Calculated properties

Q: What does r²SCANh give for cubic lead(II) zirconate?
A: The formation energy per atom is -2.66 eV/atom.